First-principles data

Ni4Cd2Ga3 [I4/mmm, #139] was studied in DFT-r2SCAN, where its magnetic moment equals 0.0 μ_B/atom. V16Cd8C11 [R-3m, #166] was studied in DFT-PBEsol, where its magnetic moment equals 0.0 μ_B/atom. Within DFT-r2SCAN, Mo6ZnGa3N2 [R32] is found to have a magnetic moment of 0.0 μ_B/atom. Within DFT-HSE06, Sc7RhO12 [C2/c, #15] is found to have a magnetic moment of 0.0 μ_B/atom.